Computed values

Within r2SCAN meta-GGA, Mn5CoGa2 (space group P-4m2, No. 115) is found to have a V/N of 13.6 A^3/atom.
CsCl-type LiAu (space group Pm-3m, No. 221) was studied in r2SCAN meta-GGA, where its mass density equals 11.44 g/cc, its cohesive energy equals 3.03 eV per atom and its DOS at E_F equals 0.22 per eV per atom.
Within r2SCAN meta-GGA, Ba2TaReO6 (space group Fm-3m, No. 225) is found to have a largest atom-resolved magnetic moment of 1.08 μ_B, a J_s of 0.17 T, a magnitude of the spin polarisation P at the Fermi energy of 100 % and a magnetic energy difference ΔE = E_other − E_FM (lowest-energy other order) of 123 meV per magnetic atom.
NiSbS (space group P213) was studied in DFT (PBE), where its formation energy per atom equals -0.32 eV per atom.
LiAlTiO4 (space group Imma, No. 74) was studied in r2SCAN meta-GGA, where its modulus of rigidity (G) equals 92.6 GPa and its E equals 231 GPa.
Ca5P3H (space group P6_3/mcm, No. 193) was studied in r2SCAN meta-GGA, where its formation energy per atom equals -1.26 eV per atom.
Within r2SCAN+U, with Eu²⁺ and U = 5 eV, EuGa2Se4 (space group Cccm, No. 66) is found to have a bottom of the unoccupied 4f states (r2SCAN+U) of 10.1 eV and a top of the occupied 4f states (r2SCAN+U) of -0.4 eV.
Within r2SCAN meta-GGA, Ba4CoFe3O11 (space group P4/mmm, No. 123) is found to have a largest atom-resolved magnetic moment of 3.59 μ_B, a J_s of 0.76 T, a magnitude of the spin polarisation P at the Fermi energy of 34 % and a magnetic energy difference ΔE = E_other − E_FM (lowest-energy other order) of 2 meV per magnetic atom.
Within HSE06 hybrid DFT, SeO2 (space group Ama2, No. 40) is found to have a calculated bandgap energy of 4.90 eV.
Within r2SCAN meta-GGA, Eu2IrPtSn4 (space group Amm2) is found to have a modulus of rigidity (G) of 33 GPa and an E of 86 GPa.
Within r2SCAN+D4, S8I (space group P-1, No. 2) is found to have a mass density of 2.41 g/cc and a formation energy ΔE_cp relative to the most competing phases of 16 meV/atom.
LuCuS2 (space group Pnma, No. 62) was studied in HSE06 hybrid DFT, where its calculated direct band gap equals 2.78 eV.